La2Cu4AlSn3 [P-4m2]
functional: DFT-r2SCAN
shortest Cu–Sn bond length: 2.58 Å
shortest Cu–Al bond length: 2.59 Å
shortest La–Sn bond length: 3.35 Å

Mg-Zr-Zn compound Mg₂ZrZn₉ [R3̄m]
functional: DFT-r2SCAN
shortest Zn–Zn bond length: 2.53 Å
shortest Mg–Zn bond length: 2.92 Å
shortest Zr–Zn bond length: 2.97 Å